DFT results

- amorphous SiO2 with 4.1 Si-CH3 per nm², C atom (in a molecule with no bond to the surface; bonded to H, 2 C and Hf; one of 8 alike) of intact adsorbed Hf(MeCp)2Me(OMe), coverage 0.69 per nm²: r2SCAN+rVV10 (remark: one small patch, and a learned potential made the glass) bond length C-H 1.08 Å, bond length C-C 1.42 Å, bond length C-Hf 2.49 Å, height above the adsorbate-free surface's top heavy atom 0.5 Å